DFT results

DFT-r2SCAN run on tetragonal MnRb2H5 (P4/mmm) finished: largest sphere-integrated spin magnetisation = 2.87 μ_B